Simulation summary

Calculations on the (001) surface of Pb2STe (C2/m) (14.3 Å film) with PBEsol yield an ionization energy of 4.1 eV. With HISS, we obtain for a (11-20)-oriented surface of rhombohedral MgCdS<sub>2</sub> (R3m, rhombohedral) (10.2 Å thick film) an ionization energy of 7.0 eV. With PBEsol, we obtain for a (10-10)-oriented surface of hexagonal NaICl<sub>2</sub> (P6<sub>3</sub>/mmc, hexagonal) (11.4 Å thick film) an ionization energy of 6.0 eV. With MS-PBEl, we obtain for a sheet of Na2ZrCl6 (R-3) (3 layers) an ionization energy of 8.2 eV.